| formula | system | theory | remark | ΔE_diss(0 K) [eV] |
|---|---|---|---|---|
| the gas-phase dissociation OsI4⁻ → OsI3 + I⁻ | - | ωB97M-V//ωB97X-D3(BJ) | not checked against measurements | 2.55 |
| gas-phase dissociation Li(Me-amd)⁺ → Li + Me-amd⁺ (rearranged) | Me-amd: N,N'-dimethylacetamidinato | ωB97M-V//ωB97X-D3(BJ) | not checked against measurements | 5.46 |
| reaction AlF(NH2)2⁺(g) → Al(NH2)2⁺(g) + F(g) | - | ωB97M-V//ωB97X-D3(BJ) | not checked against measurements | 3.88 |
| cleavage of free SbHBr⁺ into SbH and Br with the charge retained on the Br fragment | - | ωB97M-V//ωB97X-D3(BJ) | not checked against measurements | 5.93 |
| gas-phase dissociation InMe(OH)2⁻ → In(OH)2⁻ + CH3 | - | ωB97M-V//ωB97X-D3(BJ) | not checked against measurements | 1.05 |
| the gas-phase dissociation AlH2(OSiH3)⁺ → AlH(OSiH3) + H⁺ | - | ωB97M-V//ωB97X-D3(BJ) | not checked against measurements | 6.77 |
| the gas-phase dissociation Co(CO)(NO)(PH3)⁺ → Co(CO)(NO) + PH3⁺ | - | ωB97M-V//ωB97X-D3(BJ) | not checked against measurements; spin-contaminated | 4.21 |
| unimolecular decomposition of isolated Al(OSiH3)⁺ to SiH3O and Al⁺ | - | ωB97M-V//ωB97X-D3(BJ) | not checked against measurements | 2.63 |
| gas-phase dissociation Te(vinyl)⁺ → Te⁺ + C2H3 | - | ωB97M-V//ωB97X-D3(BJ) | not checked against measurements | 3.38 |
| the gas-phase dissociation ZnCl2(NH3)⁺ → ZnCl2 + NH3⁺ | - | ωB97M-V//ωB97X-D3(BJ) | not checked against measurements | 1.05 |
| gas-phase dissociation Ti(NMe2)2(OH)⁺ → Ti(NMe2)(OH) + NMe2⁺ | - | ωB97M-V//ωB97X-D3(BJ) | not checked against measurements; a ground state's spin is unsure; the ion is taken intact, though it has a lower isomer | 6.18 |
| reaction TaH2Cl⁺(g) → TaH2⁺(g) + Cl(g) | - | ωB97M-V//ωB97X-D3(BJ) | not checked against measurements | 4.86 |
| reaction H2CS⁺(g) → HCS⁺(g) + H(g) | - | ωB97M-V//ωB97X-D3(BJ) | not checked against measurements | 2.24 |
| Br atom loss from gas-phase OsBr2⁻ to give OsBr⁻ | - | ωB97M-V//ωB97X-D3(BJ) | not checked against measurements; includes a large, rough spin-orbit shift | 4.57 |
| gas-phase dissociation Hf(MeCp)(NMe2)3⁺ → Hf(NMe2)3⁺ + MeCp | - | ωB97M-V//ωB97X-D3(BJ) | not checked against measurements | 2.94 |
| gas-phase I-loss channel CH2BrI⁻ → CH2Br⁻ + I (parent anion made up of loosely bound fragments) | - | ωB97M-V//ωB97X-D3(BJ) | not checked against measurements | 2.30 |
| gas-phase dissociation Si(iBu)F3⁻ → Si(iBu)F2⁻ + F | - | ωB97M-V//ωB97X-D3(BJ) | not checked against measurements; the ion is at best metastable; a dipole-bound anion wouldn't show in this basis | 4.42 |
| gas-phase dissociation GaH(OMe)⁺ → Ga(OMe) + H⁺ | - | ωB97M-V//ωB97X-D3(BJ) | not checked against measurements | 7.38 |
| gas-phase dissociation SiMe2Ph⁻ → SiMe2 + Ph⁻ | - | ωB97M-V//ωB97X-D3(BJ) | not checked against measurements | 3.16 |
| the gas-phase dissociation Ni(OH)⁺ → Ni + OH⁺ | - | ωB97M-V//ωB97X-D3(BJ) | not checked against measurements; the double hybrid and the other functionals disagree | 8.06 |
| gas-phase dissociation Rh(C5Me5)(CO)2⁻ → Rh(C5Me5)(CO)⁻ + CO | - | ωB97M-V//ωB97X-D3(BJ) | not checked against measurements | 1.20 |
| gas-phase dissociation GaCl(NEtMe)⁺ → GaCl⁺ + NEtMe | - | ωB97M-V//ωB97X-D3(BJ) | not checked against measurements; the ion is at best metastable | 3.73 |
| dissociation of gaseous Re(OH)3⁻ into Re(OH)2⁻ and OH | - | ωB97M-V//ωB97X-D3(BJ) | not checked against measurements | 3.69 |
| Lu⁺ production from gas-phase LuI⁺ by loss of atomic iodine | - | ωB97M-V//ωB97X-D3(BJ) | not checked against measurements; includes a large, rough spin-orbit shift | 2.08 |
| gas-phase dissociation Hf(EtCp)(NMe2)2⁻ → Hf(NMe2)2 + EtCp⁻ | - | ωB97M-V//ωB97X-D3(BJ) | not checked against measurements; more diffuse functions might bind the anion more | 2.54 |
| gas-phase dissociation P(OH)3⁻ (in loosely held pieces) → P(OH)2⁻ (as loosely held pieces) + OH | - | ωB97M-V//ωB97X-D3(BJ) | not checked against measurements; a ground state's spin is unsure | 4.04 |
| Br atom loss from gas-phase AsH2Br⁻ to give AsH2⁻ | - | ωB97M-V//ωB97X-D3(BJ) | not checked against measurements | 2.42 |
| the gas-phase dissociation Nb(NtBu)F⁻ → Nb(NtBu)⁻ + F | - | ωB97M-V//ωB97X-D3(BJ) | not checked against measurements; a ground state's spin is unsure | 6.32 |
| gas-phase dissociation GaMe(OH)2⁻ → GaMe(OH) + OH⁻ | - | ωB97M-V//ωB97X-D3(BJ) | not checked against measurements | 2.88 |
| gas-phase dissociation MoOCl(OMe)⁺ → MoO(OMe) + Cl⁺ | - | ωB97M-V//ωB97X-D3(BJ) | not checked against measurements | 9.03 |
| the gas-phase dissociation MoF3Cl3⁻ → MoF2Cl3 + F⁻ | - | ωB97M-V//ωB97X-D3(BJ) | not checked against measurements | 4.46 |
| gas-phase dissociation YCl2(NHMe)⁻ → YCl2 + NHMe⁻ | - | ωB97M-V//ωB97X-D3(BJ) | not checked against measurements | 4.56 |